{"formula": "3R-niobium(IV) selenide", "sg": "R3m, #160", "case": "+1% (0001) biaxial strain", "xc": "optB88-vdW", "remark": "without LO-TO splitting", "highest zone-center phonon [cm-1]": 263}
{"formula": "Cd2HgS2Te", "sg": "Imm2", "xc": "PBEsol", "bulk modulus [GPa]": 53}